DFT results

crystal & space group & functional & result \\
\hline
orthorhombic SrPdSn2 & Cmcm, No. 63 & r2SCAN & ⟨ε_2^inter⟩ (800–2500 nm) 20 \\
monoclinic CsRbSiO2S & C2/m, No. 12 & r2SCAN+rVV10 & density-of-states mass of conduction electrons 0.40 m_e; conduction-band effective DOS at 300 K 6.3e+18 per cm³; energy distance from the lowest conduction band to the next 1.44 eV; effective hole mass 13 m_e; valence band DOS mass 12 m_e; VB effective density of states at 300 K 1.1e+21 per cm³ \\
orthorhombic CaBiMn2O6 & Pmn2_1, No. 31 & r2SCAN+U & Fermi-level DOS projected onto Ca 3d orbitals (per eV per Ca atom) 0.009; Fermi-level DOS projected onto Bi 6s orbitals (per eV per Bi atom) 0.026; Fermi-level DOS projected onto Bi 6p orbitals (per eV per Bi atom) 0.011; Fermi-level DOS projected onto Mn 3d orbitals (per eV per Mn atom) 0.39; Fermi-level DOS projected onto O 2p orbitals (per eV per O atom) 0.11 \\
tetragonal CaSn & I4/mmm, No. 139 & r2SCAN & CIE 1976 lightness 77; CIE a* 3; CIE b* 5; C*_ab 5 \\
monoclinic Cs3SiTe3 & C2/m, No. 12 & r2SCAN+rVV10 & density-of-states mass of conduction electrons 0.97 m_e; conduction-band effective DOS at 300 K 2.4e+19 per cm³; energy distance from the lowest conduction band to the next 0.45 eV; effective hole mass 1.1 m_e; valence band DOS mass 0.99 m_e; VB effective density of states at 300 K 2.5e+19 per cm³ \\
cubic Pd3Sn2S2 & I2_13, No. 199 & HSE06 & computed band gap including spin-orbit coupling 0.00 eV \\
SrMgPd & P4/nmm & r2SCAN & reflectivity at 450 nm 49 %; reflectivity at 550 nm 62 %; reflectivity at 633 nm 70 %; reflectivity at 650 nm 71 % \\
monoclinic Ag2HfTe3 & C2/m, No. 12 & r2SCAN+rVV10 & hydrostatic pressure coefficient of the energy gap -58.2 meV/GPa; computed bandgap volume deformation potential α_V 2.36 eV; computed dE_g^dir/d ln V 1.40 eV; bulk modulus 40.5 GPa \\
triclinic C8H14ClGaN6S2 & P-1, No. 2 & r2SCAN+rVV10 & formation energy -0.15 eV atom⁻¹ \\
orthorhombic Ni2P (dinickel phosphide) & Pnma, No. 62 & r2SCAN & imaginary dielectric function ε_2 (interband only) at 3 eV 11; imaginary dielectric function ε_2 (interband only) at 5 eV 7.3 \\
Rb2Tl2PtO6 & C2/m & r2SCAN & formation energy -1.08 eV atom⁻¹ \\
rhombohedral CaPd4ZnGa2 & R-3m, No. 166 & r2SCAN & small-sphere absorption in water over the 400–700 nm range 31 μm²/μm³; small-sphere absorption in water over the 700–1350 nm range 4.5 μm²/μm³ \\
tetragonal TiNi7Sb2As2 & I4/mmm, No. 139 & r2SCAN & real relative permittivity (n² − k²) at 633 nm -9.4; dielectric loss factor ε″ at 633 nm wavelength 23 \\
rhombohedral AmZnPO & R-3m, No. 166 & r2SCAN & spontaneous magnetization 1.01 T; spin polarization of the density of states at the Fermi level 100 % \\
PdPtBi & C2/m & r2SCAN & DOS at E_F 0.45 per eV per atom \\
orthorhombic EuGa2Se2S2 & Cccm, No. 66 & r2SCAN+rVV10 shifted to the HSE06 gap & computed onset energy in excess of the band gap E_g 0.11 eV; optical absorption edge at 10 μm⁻¹ (direct transitions only) 2.76 eV; absorption coefficient at 589 nm from direct transitions 0.00 per μm; ideal solar cell efficiency for a 0.5 μm thick absorber with direct absorption only 15.9 % \\